Calculated properties

AgNpO4 (P21/c); r2SCAN; elongation of the crystal's equilibrium form 1.03; flatness of the Wulff polyhedron 1.29; Wulff area fraction of the main facet family 40 %; ⟨γ⟩_Wulff 0.486 J/m2; 5 nm particle formation energy -1.952 eV per atom; Wadell sphericity of the Wulff polyhedron 0.90
AgGe2As3 (Cc); r2SCAN+rVV10; elongation of the crystal's equilibrium form 1.01; flatness of the Wulff polyhedron 1.15; Wulff area fraction of the main facet family 30 %; ⟨γ⟩_Wulff 0.647 J/m2; 5 nm particle formation energy 0.157 eV per atom; Wadell sphericity of the Wulff polyhedron 0.94
Sc3SeS3 (I4132); r2SCAN+rVV10; elongation of the crystal's equilibrium form 1; flatness of the Wulff polyhedron 1; ⟨γ⟩_Wulff 0.739 J/m2; 5 nm particle formation energy -1.993 eV per atom
HfNbSn (I4/mmm); r2SCAN; elongation of the crystal's equilibrium form 1; flatness of the Wulff polyhedron 1.34; Wulff area fraction of the main facet family 48.1 %; ⟨γ⟩_Wulff 1.54 J/m2; 5 nm particle formation energy -0.080 eV per atom; Wadell sphericity of the Wulff polyhedron 0.89
CaZr2Ir2 (I4/mmm); r2SCAN; elongation of the crystal's equilibrium form 1; flatness of the Wulff polyhedron 1.2; Wulff area fraction of the main facet family 23 %; ⟨γ⟩_Wulff 1.525 J/m2; 5 nm particle formation energy -0.508 eV per atom; Wadell sphericity of the Wulff polyhedron 0.96
Np2Ni3Si (P63/mmc); r2SCAN; elongation of the crystal's equilibrium form 1; flatness of the Wulff polyhedron 1
Mg3CdTe4 (P-4m2); r2SCAN+rVV10; elongation of the crystal's equilibrium form 1; flatness of the Wulff polyhedron 1.07; Wulff area fraction of the main facet family 58 %; ⟨γ⟩_Wulff 0.449 J/m2; 5 nm particle formation energy -0.776 eV per atom; Wadell sphericity of the Wulff polyhedron 0.92
Sc4AlN3 (P63/mmc); r2SCAN; elongation of the crystal's equilibrium form 1.37; flatness of the Wulff polyhedron 1; Wulff area fraction of the main facet family 57 %; ⟨γ⟩_Wulff 1.65 J/m2; 5 nm particle formation energy -1.545 eV per atom; Wadell sphericity of the Wulff polyhedron 0.91
ThSi (Pnma); r2SCAN+rVV10; elongation of the crystal's equilibrium form 1.12; flatness of the Wulff polyhedron 1.05; Wulff area fraction of the main facet family 20 %; ⟨γ⟩_Wulff 1.452 J/m2; 5 nm particle formation energy -0.450 eV per atom; Wadell sphericity of the Wulff polyhedron 0.95
MnCo3Si4 (R3); r2SCAN; elongation of the crystal's equilibrium form 1; flatness of the Wulff polyhedron 1.06; ⟨γ⟩_Wulff 1.987 J/m2; 5 nm particle formation energy -0.248 eV per atom; Wadell sphericity of the Wulff polyhedron 0.96
Bi5S7 (C2/m); r2SCAN+rVV10; elongation of the crystal's equilibrium form 1.22; flatness of the Wulff polyhedron 1.018; Wulff area fraction of the main facet family 18 %; ⟨γ⟩_Wulff 0.37 J/m2; 5 nm particle formation energy -0.295 eV per atom; Wadell sphericity of the Wulff polyhedron 0.94
Sr2CaO3 (Fddd); r2SCAN; elongation of the crystal's equilibrium form 1; flatness of the Wulff polyhedron 1.005; Wulff area fraction of the main facet family 67 %; ⟨γ⟩_Wulff 0.64 J/m2; 5 nm particle formation energy -2.944 eV per atom; Wadell sphericity of the Wulff polyhedron 0.81
CaTb2Zn3 (P4/mmm); r2SCAN+rVV10; elongation of the crystal's equilibrium form 1; flatness of the Wulff polyhedron 1.034; Wulff area fraction of the main facet family 28 %; ⟨γ⟩_Wulff 1.21 J/m2; 5 nm particle formation energy -0.128 eV per atom; Wadell sphericity of the Wulff polyhedron 0.96
LaBi3Se6 (P21/m); r2SCAN+rVV10; elongation of the crystal's equilibrium form 1.32; flatness of the Wulff polyhedron 1.12; Wulff area fraction of the main facet family 20 %; ⟨γ⟩_Wulff 0.46 J/m2; 5 nm particle formation energy -0.806 eV per atom; Wadell sphericity of the Wulff polyhedron 0.924
AgGaTe2 (silver gallium ditelluride) (I-42d); r2SCAN+rVV10; elongation of the crystal's equilibrium form 1.13; flatness of the Wulff polyhedron 1; Wulff area fraction of the main facet family 46 %; ⟨γ⟩_Wulff 0.42 J/m2; 5 nm particle formation energy -0.199 eV per atom; Wadell sphericity of the Wulff polyhedron 0.93
Hf4N5 (I4/m); r2SCAN; elongation of the crystal's equilibrium form 1.01; flatness of the Wulff polyhedron 1; Wulff area fraction of the main facet family 61 %; ⟨γ⟩_Wulff 1.429 J/m2; 5 nm particle formation energy -1.693 eV per atom; Wadell sphericity of the Wulff polyhedron 0.83
Sc3Cu4Si4 (Immm); r2SCAN; elongation of the crystal's equilibrium form 1; flatness of the Wulff polyhedron 1.116; Wulff area fraction of the main facet family 42 %; ⟨γ⟩_Wulff 1.66 J/m2; 5 nm particle formation energy -0.456 eV per atom; Wadell sphericity of the Wulff polyhedron 0.94
NaPtCu (Imma); r2SCAN+rVV10; elongation of the crystal's equilibrium form 1.09; flatness of the Wulff polyhedron 1.04; Wulff area fraction of the main facet family 32 %; ⟨γ⟩_Wulff 1.34 J/m2; 5 nm particle formation energy -0.042 eV per atom; Wadell sphericity of the Wulff polyhedron 0.95
Fe3GaGe2 (P6/mmm); r2SCAN; elongation of the crystal's equilibrium form 1.034; flatness of the Wulff polyhedron 1; Wulff area fraction of the main facet family 37 %; ⟨γ⟩_Wulff 1.60 J/m2; 5 nm particle formation energy 0.099 eV per atom; Wadell sphericity of the Wulff polyhedron 0.96
CsZnF4 (C2/c); r2SCAN; elongation of the crystal's equilibrium form 1.08; flatness of the Wulff polyhedron 1.07; Wulff area fraction of the main facet family 26 %; ⟨γ⟩_Wulff 0.25 J/m2; 5 nm particle formation energy -2.328 eV per atom; Wadell sphericity of the Wulff polyhedron 0.88
Fe3Ir8 (C2/m); r2SCAN; elongation of the crystal's equilibrium form 1.02; flatness of the Wulff polyhedron 1.01; ⟨γ⟩_Wulff 2.44 J/m2; 5 nm particle formation energy 0.181 eV per atom; Wadell sphericity of the Wulff polyhedron 0.91
Sr3MnTi2O9 (P-3m1); r2SCAN; elongation of the crystal's equilibrium form 1; flatness of the Wulff polyhedron 1.01; Wulff area fraction of the main facet family 29 %; ⟨γ⟩_Wulff 1.28 J/m2; 5 nm particle formation energy -3.070 eV per atom; Wadell sphericity of the Wulff polyhedron 0.96
Nb4O5 (P42/nmc); r2SCAN+rVV10; elongation of the crystal's equilibrium form 1.06; flatness of the Wulff polyhedron 1; ⟨γ⟩_Wulff 1.849 J/m2; 5 nm particle formation energy -2.282 eV per atom; Wadell sphericity of the Wulff polyhedron 0.91
beta-zinc molybdenum oxide; r2SCAN+U; elongation of the crystal's equilibrium form 1.24; flatness of the Wulff polyhedron 1.44; Wulff area fraction of the main facet family 27 %; ⟨γ⟩_Wulff 0.57 J/m2; 5 nm particle formation energy -1.843 eV per atom; Wadell sphericity of the Wulff polyhedron 0.885
Gd3As2Te (P-3m1); r2SCAN+rVV10; elongation of the crystal's equilibrium form 1; flatness of the Wulff polyhedron 1.01; Wulff area fraction of the main facet family 98 %; ⟨γ⟩_Wulff 0.83 J/m2; 5 nm particle formation energy -1.563 eV per atom; Wadell sphericity of the Wulff polyhedron 0.815
Ti2NiSi2 (C2/m); r2SCAN; elongation of the crystal's equilibrium form 1.06; flatness of the Wulff polyhedron 1.054; Wulff area fraction of the main facet family 14 %; ⟨γ⟩_Wulff 2.12 J/m2; 5 nm particle formation energy -0.576 eV per atom; Wadell sphericity of the Wulff polyhedron 0.96
Ti4GaC3 (P63/mmc); r2SCAN; elongation of the crystal's equilibrium form 1.15; flatness of the Wulff polyhedron 1; Wulff area fraction of the main facet family 43 %; ⟨γ⟩_Wulff 2.269 J/m2; 5 nm particle formation energy -0.717 eV per atom; Wadell sphericity of the Wulff polyhedron 0.90
Ta3W6Mo (P21/m); r2SCAN; elongation of the crystal's equilibrium form 1; flatness of the Wulff polyhedron 1.01; ⟨γ⟩_Wulff 3.381 J/m2; 5 nm particle formation energy 0.342 eV per atom; Wadell sphericity of the Wulff polyhedron 0.94
Ca3SnTe4 (P4/mmm); r2SCAN+rVV10; elongation of the crystal's equilibrium form 1; flatness of the Wulff polyhedron 1.06; Wulff area fraction of the main facet family 58 %; ⟨γ⟩_Wulff 0.416 J/m2; 5 nm particle formation energy -1.383 eV per atom; Wadell sphericity of the Wulff polyhedron 0.82
MgSc5N6 (C2/m); r2SCAN; elongation of the crystal's equilibrium form 1; flatness of the Wulff polyhedron 1.001; Wulff area fraction of the main facet family 67 %; ⟨γ⟩_Wulff 1.31 J/m2; 5 nm particle formation energy -1.725 eV per atom; Wadell sphericity of the Wulff polyhedron 0.81
Y4Ge3 (I-43d); r2SCAN+rVV10; elongation of the crystal's equilibrium form 1; flatness of the Wulff polyhedron 1; ⟨γ⟩_Wulff 1.466 J/m2; 5 nm particle formation energy -0.758 eV per atom; Wadell sphericity of the Wulff polyhedron 0.98
stannite Cu2HgGeTe4; r2SCAN+rVV10; elongation of the crystal's equilibrium form 1; flatness of the Wulff polyhedron 1.09; Wulff area fraction of the main facet family 24 %; ⟨γ⟩_Wulff 0.49 J/m2; 5 nm particle formation energy -0.017 eV per atom; Wadell sphericity of the Wulff polyhedron 0.97